Computed values

monoclinic Bi3O4F [P2/c]; r²SCAN; isochoric specific heat at 298 K 0.240 J/(g K)
monoclinic SnCaS2 [P21/m]; r2SCAN+rVV10; isochoric specific heat at 298 K 0.420 J/(g K)
monoclinic GaAgSeS [Cc]; r²SCAN; isochoric specific heat at 298 K 0.322 J/(g K)
rhombohedral AgHf2P3O12 [R-3c]; r²SCAN; isochoric specific heat at 298 K 0.402 J/(g K)
monoclinic BiNa3O4 [P2/c]; r²SCAN; isochoric specific heat at 298 K 0.488 J/(g K)
orthorhombic manganese orthovanadate (Mn3V2O8) [Cmce]; r2SCAN+U; isochoric specific heat at 298 K 0.625 J/(g K)
CaPdF6 [P-31c]; r²SCAN; isochoric specific heat at 298 K 0.628 J/(g K)
tetragonal AgYOTe [P4/nmm]; r²SCAN; isochoric specific heat at 298 K 0.267 J/(g K)
trigonal CoNiSrF6 [P-31c]; r2SCAN+U; isochoric specific heat at 298 K 0.610 J/(g K)
ScGa2MoO6 [C2/c]; r2SCAN+U; isochoric specific heat at 298 K 0.492 J/(g K)
In2(C2O4)(SeO3)2·4H2O [P-1]; r2SCAN+rVV10; isochoric specific heat at 298 K 0.634 J/(g K)
orthorhombic RuFeSr4O8 [Cmmm]; r2SCAN+U; isochoric specific heat at 298 K 0.456 J/(g K)
tetragonal zirconium silicate (ZrSiO4) [I41/amd]; r²SCAN; isochoric specific heat at 298 K 0.541 J/(g K)
CuVO3F [P-1]; r²SCAN; isochoric specific heat at 298 K 0.624 J/(g K)
orthorhombic KRb2H3 [Immm]; r2SCAN+rVV10; isochoric specific heat at 298 K 0.534 J/(g K)
1T-tin disulfide; r2SCAN+rVV10; isochoric specific heat at 298 K 0.370 J/(g K)
Ba2CuO3 [Immm]; r²SCAN; isochoric specific heat at 298 K 0.343 J/(g K)
rhombohedral SnCr2MnO6 [R3]; r2SCAN+U; isochoric specific heat at 298 K 0.498 J/(g K)
tetragonal sodium tetrathiostannate (Na4SnS4) [P-421c]; r²SCAN; isochoric specific heat at 298 K 0.616 J/(g K)
MgV2O2F8 [C2/m]; r2SCAN+rVV10; isochoric specific heat at 298 K 0.805 J/(g K)
monoclinic KH3PO3F [P21/c]; r²SCAN; isochoric specific heat at 298 K 0.877 J/(g K)
triclinic sodium dichromate (Na2Cr2O7) [P-1]; r²SCAN; isochoric specific heat at 298 K 0.777 J/(g K)
rhombohedral MgMn2B2O6 [R-3]; r2SCAN+U; isochoric specific heat at 298 K 0.716 J/(g K)
orthorhombic NaZnSiO4H [P212121]; r²SCAN; isochoric specific heat at 298 K 0.713 J/(g K)